Simulation summary

At the ωB97M-V//ωB97X-D3(BJ) level, the splitting of a free SiCl(NH₂)₂ molecule into neutral Si(NH₂)₂ and Cl fragments (remark: not checked against measurements) shows a bond cleavage energy at 0 K of 2.63 eV.
According to r2SCAN, an extra Cu atom in amorphous SiO2 of low density (charge -1, Fermi level at mid-gap, mean over cells' lowest sites) (remark: not checked against measurements; the glass is a bond-switching model) has a dissolution energy relative to bulk Cu of 4.46 eV and a solution energy referenced to the isolated Cu atom of 0.56 eV.
At the PBEsol on r²SCAN geometries level, the recoil ejection of Si(OH) from the surface of α-cristobalite SiO2(101) with 4.9 single silanols per nm² (kick along the outward normal to the group Si(OH) as a whole, which has 3 Si-O bonds to the surface and whose Si lies 1.59 Å below the highest atom, 1.63 nm² cell at 0 K) (remark: not checked against measurements) shows a frozen-geometry removal energy E_rem of neutral Si(OH) of 16.23 eV.
According to r2SCAN, an O atom (bonded to 2 In and 2 Ga; 3.54 Å from the defect) at interstitial H (charge -1; as a hydroxyl; nearest metals Ga at 2.5 Å, Ga at 2.7 Å, In at 2.7 Å, Zn at 2.7 Å and Ga at 2.8 Å) in amorphous-phase InGaZnO₄ (remark: not checked against measurements; a learned potential made the glass; it may ionize in a larger cell; metals trap two of the electrons, and in HSE06 such forms are almost never as stable as charge +1; includes a lasting rearrangement of the glass; without the cell's charged background, about 0.2 eV higher per unit of positive charge; with the core hole its sign may differ) has an O 1s binding energy shift without final-state effects, relative to the O average in the defect-free film of 0.51 eV and a ΔEB(O 1s, initial state) with respect to the same site in the defect-free cell of 0.00 eV.
According to HSE06-D3(BJ)//r²SCAN+rVV10, the reaction SnCl4 → SnCl3* + Cl* (opening one of the surface's Si-Si bonds) on H–Si(110) (every top-layer Si singly H-terminated) (1.25 nm² cell) (remark: r2SCAN+rVV10 missed its lab check on barriers; a lower path may exist) has an activation energy Ea referenced to the adsorbed state of 2.20 eV and an apparent activation energy relative to the separated reactants of 1.72 eV.
According to HSE06 ΔSCF on r²SCAN+rVV10 geometries, a Cl atom (bonded to Ga; accepting 2 H bonds from O) of intact adsorbed GaCl on (0001)-oriented α-Al₂O₃ with its surface hydroxylated to 15.3 bridging OH per nm² (coverage 0.73 per nm²) (remark: its lab check passed, but had no case like this; partly dissociated, with a bond stretched by over 18%) has a Cl 2p3/2 core-level binding energy (CLBE, from the surface's pre-adsorption vacuum level, aligned to one measured peak) of 201.59 eV.
At the ωB97X-D3(BJ) level, the activated complex through which NH₃ oxidatively adds to RhCl₃ in the gas phase to yield RhH(NH₂)Cl₃ (triplet path) shows a magnitude of the imaginary vibrational frequency of 1162 cm^-1, a bond length d_Cl–N of the additional bond between the two reacting species of 4.14 Å, a Cl–N Mayer BO (additional inter-reactant bond) of 0.13, a sum of Hirshfeld atomic charges Σq over the fragment from reactant 1 of -0.21 e and a total spin population on the atoms of the first reactant of 1.50.
At the PBEsol level, hcp Ru (213̄1) twin boundary, Ta segregant (one solute atom per 0.93 nm²) (remark: only its sign in r2SCAN was checked against measurements) shows a Rice-Wang embrittlement energy per solute atom, signed negative for embrittlers and positive for cohesion enhancers, solute at its lowest-energy site on either fracture surface of -0.04 eV.
At the r²SCAN+rVV10//rev-vdW-DF2 level, the reaction Ir(MeCp)(cod)(g) + 9/2 CH3OH(g) → Ir(s) + 7 C2H4(g) + 9/2 HCHO(g) (cod: 1,5-cyclooctadiene) (remark: this method missed its lab check, putting depositions too far uphill) shows a reaction energy without zero-point or thermal corrections of 7.71 eV, a reaction free energy at 200 °C with each gas at 1 bar of 1.97 eV, a reaction free energy at 300 °C with each gas at 1 bar of 0.95 eV and a reaction free energy at 400 °C with each gas at 1 bar of -0.06 eV.
According to r2SCAN, Al in Fm-3m (in tension along [111], other stresses relaxed) (remark: not checked against measurements; approximate; only a few wavevectors were tested) has a Cauchy stress at the first lattice instability (soft-phonon type) of 11.6 GPa and a relative elongation ΔL/L0 at the first loss of stability of 16.7 %.
According to r²SCAN-D4//ωB97X-D3(BJ), gaseous TeCl2 (name: tellurium dichloride) (remark: not checked against measurements) has an IP_vert of 8.65 eV, an adiabatic IE of 8.63 eV, a vertical electron affinity EA_v of 0.97 eV and a vertical electron detachment energy of the anion of 3.50 eV.
At the r2SCAN level, interstitial O in amorphous In-Zn oxide (In:Zn = 1:3) (charge 0, as a peroxide ion, with O bonded to Zn at 1.98 Å, Zn at 2.04 Å, Zn at 2.42 Å, and O bonded to Zn at 1.98 Å, Zn at 2.04 Å) (remark: a learned potential made the glass) shows an O–O bond distance of 1.502 Å, a highest local vibrational mode frequency of the defect (harmonic, frozen host) of 841 cm^-1 and a mean Bader atomic charge QB of the specified O atoms of -0.71 e.